{"formula": "fluorite-type AuIn2", "case": "Li substitutional on Au (Li_Au), 1 of 8 replaced", "xc": "HSE12s", "average DOS within approximately ±0.4 eV of the Fermi level [states/eV per atom]": 0.284}
{"formula": "Ga7AlN6P2", "sg": "#156", "case": "neutral Al self-interstitial (Al_i), simulation box of 48 atoms", "xc": "DFT (PBEsol)", "average DOS within approximately ±0.4 eV of the Fermi level [states/eV per atom]": 0.077}
{"formula": "V6Al2C", "sg": "Immm", "xc": "SG4", "average DOS within approximately ±0.4 eV of the Fermi level [states/eV per atom]": 0.769}
{"formula": "Ca2Pd3Sb (calcium palladium antimonide)", "sg": "#194", "xc": "TASK", "average DOS within approximately ±0.4 eV of the Fermi level [states/eV per atom]": 0.463}
{"formula": "intermetallic SrAu11Cu", "sg": "#2", "case": "neutral Au-site vacancy (V_Au) (next to 8 Au and 2 Cu), simulation box of 26 atoms", "xc": "r2SCAN meta-GGA", "average DOS within approximately ±0.4 eV of the Fermi level [states/eV per atom]": 0.258}
{"formula": "intermetallic RuCo2Al3", "sg": "#123", "case": "neutral Co-site vacancy (V_Co), simulation box of 24 atoms", "xc": "DFT (PBEsol)", "average DOS within approximately ±0.4 eV of the Fermi level [states/eV per atom]": 0.551}
{"formula": "Cr3Ge (chromium germanide)", "sg": "#223", "case": "Al substitutional on Ge (Al_Ge), 1 of 8 replaced", "xc": "r2SCAN meta-GGA", "average DOS within approximately ±0.4 eV of the Fermi level [states/eV per atom]": 0.702}
{"formula": "Y4AsP2", "sg": "#11", "case": "neutral As antisite on the P site (As_P), simulation box of 28 atoms", "xc": "DFT (PBEsol)", "average DOS within approximately ±0.4 eV of the Fermi level [states/eV per atom]": 0.588}
{"formula": "Ni3Pd3AgBi", "sg": "Amm2", "xc": "SOGGA", "average DOS within approximately ±0.4 eV of the Fermi level [states/eV per atom]": 1.135, "spin polarization P close to the Fermi level [%]": -20.94, "largest atomic spin magnetic moment [Bohr magnetons]": 0.252, "energy relative to the composition-weighted average of Pd6AgBi and Ni6AgBi in their P4/mmm forms [meV/atom]": 31.38}
{"formula": "Ca2Pt3AlGe4", "sg": "P-4m2", "case": "neutral Pt vacancy (4-fold site), 30-atom cell", "xc": "r2SCAN+SOC", "average DOS within approximately ±0.4 eV of the Fermi level [states/eV per atom]": 0.374}
{"formula": "Pd3Ni3GeSi2", "sg": "#189", "xc": "DFT (PBEsol)", "average DOS within approximately ±0.4 eV of the Fermi level [states/eV per atom]": 0.298}
{"formula": "intermetallic ZrCoZnIn", "sg": "#216", "case": "neutral In-site vacancy (V_In), simulation box of 32 atoms", "xc": "DFT (PBEsol)", "average DOS within approximately ±0.4 eV of the Fermi level [states/eV per atom]": 0.798}
{"formula": "Y2Rh3Sn5", "sg": "P21", "case": "Al substituting for Sn (site 5 of 5), 1 in 20", "xc": "DFT-LDA", "average DOS within approximately ±0.4 eV of the Fermi level [states/eV per atom]": 0.457}
{"formula": "intermetallic ScRuGa5", "sg": "#123", "case": "neutral O interstitial defect (O_i), simulation box of 28 atoms", "xc": "vdW-DF-cx", "average DOS within approximately ±0.4 eV of the Fermi level [states/eV per atom]": 0.360}
{"formula": "intermetallic Y2Co2Zn", "sg": "#127", "xc": "HSE06 hybrid DFT", "average DOS within approximately ±0.4 eV of the Fermi level [states/eV per atom]": 0.573}
{"formula": "CsCl-type RuAl", "case": "Co substitutional on Ru (Co_Ru), 1 of 16 replaced", "xc": "r2SCAN+rVV10", "average DOS within approximately ±0.4 eV of the Fermi level [states/eV per atom]": 0.725}
{"formula": "ZrRu3C", "sg": "R-3m", "xc": "DFT (PBEsol)", "average DOS within approximately ±0.4 eV of the Fermi level [states/eV per atom]": 0.335}
{"formula": "SrMo2Si2C", "sg": "P4/mmm", "case": "neutral Si vacancy, 24-atom cell", "xc": "r2SCAN meta-GGA", "average DOS within approximately ±0.4 eV of the Fermi level [states/eV per atom]": 0.448}
{"formula": "LaAu4Sb (lanthanum gold antimonide)", "sg": "#216", "case": "neutral B interstitial defect (B_i), simulation box of 24 atoms", "xc": "HSE06 hybrid DFT", "average DOS within approximately ±0.4 eV of the Fermi level [states/eV per atom]": 0.288}
{"formula": "La2BiO2", "sg": "I4/mmm", "case": "Na substituting for Bi, 1 in 5", "xc": "r2SCAN meta-GGA", "average DOS within approximately ±0.4 eV of the Fermi level [states/eV per atom]": 0.185}
{"formula": "Rb2OsF6 (rubidium osmium fluoride)", "sg": "#164", "case": "neutral F-site vacancy (V_F), simulation box of 27 atoms", "xc": "DFT-LDA", "average DOS within approximately ±0.4 eV of the Fermi level [states/eV per atom]": 0.474, "spin polarization P close to the Fermi level [%]": -95.06, "total magnetization of the cell [Bohr magnetons]": 7, "largest atomic spin magnetic moment [Bohr magnetons]": 2.274}
{"formula": "Y6BiSe5 (yttrium bismuth selenide)", "sg": "#12", "case": "neutral N interstitial defect (N_i), simulation box of 36 atoms", "xc": "r2SCAN meta-GGA", "average DOS within approximately ±0.4 eV of the Fermi level [states/eV per atom]": 0.398}
{"formula": "Co3In2O8 (cobalt indium oxide)", "sg": "#12", "xc": "DFT-LDA", "average DOS within approximately ±0.4 eV of the Fermi level [states/eV per atom]": 0.591, "spin polarization P close to the Fermi level [%]": -33.74, "largest atomic spin magnetic moment [Bohr magnetons]": 0.352}
{"formula": "intermetallic MgPd6Ag5", "sg": "#65", "xc": "MS0", "average DOS within approximately ±0.4 eV of the Fermi level [states/eV per atom]": 0.501}
{"formula": "intermetallic CaPtPdGa2", "sg": "#119", "case": "Sn substitutional on Ga (Sn_Ga), 1 of 10 replaced", "xc": "HISS", "average DOS within approximately ±0.4 eV of the Fermi level [states/eV per atom]": 0.395}
{"formula": "Fe4Co2PtNi", "sg": "P4/mmm", "case": "neutral Fe-on-Co antisite, 32-atom cell", "xc": "DFT (PBEsol)", "average DOS within approximately ±0.4 eV of the Fermi level [states/eV per atom]": 1.174, "spin polarization P close to the Fermi level [%]": -24.27, "total magnetization of the cell [Bohr magnetons]": 58.47, "largest atomic spin magnetic moment [Bohr magnetons]": 2.636}
{"formula": "intermetallic ZrRuRhGa", "sg": "#216", "case": "W substitutional on Zr (W_Zr), 1 of 8 replaced", "xc": "r2SCAN meta-GGA", "average DOS within approximately ±0.4 eV of the Fermi level [states/eV per atom]": 0.398}
{"formula": "HfSnS3Te", "sg": "#156", "case": "Sb substitutional on S (Sb_S) (site 2 of 3), 1 of 12 replaced", "xc": "rev-vdW-DF2", "remark": "doubtful", "average DOS within approximately ±0.4 eV of the Fermi level [states/eV per atom]": 0.300}
{"formula": "Nb2Pt3S8Se2", "sg": "P-3m1", "case": "As substituting for Se, 1 in 6", "xc": "optB88-vdW", "average DOS within approximately ±0.4 eV of the Fermi level [states/eV per atom]": 0.360}
{"formula": "intermetallic Zr4IrRh2Co", "sg": "#6", "xc": "r2SCAN meta-GGA", "average DOS within approximately ±0.4 eV of the Fermi level [states/eV per atom]": 0.614, "energy relative to the composition-weighted average of Zr4Rh3Co and Zr4Ir3Co in their Pm forms [meV/atom]": -5.595}
{"formula": "Y4AlCl5 (yttrium aluminum chloride)", "sg": "#2", "xc": "r2SCAN+SOC", "average DOS within approximately ±0.4 eV of the Fermi level [states/eV per atom]": 0.356}
{"formula": "Ti3Pd5", "sg": "P4/mmm", "case": "Be substituting for Pd (next to 2 Pd and 8 Ti), 10% Be", "xc": "DFT (PBEsol)", "average DOS within approximately ±0.4 eV of the Fermi level [states/eV per atom]": 0.714}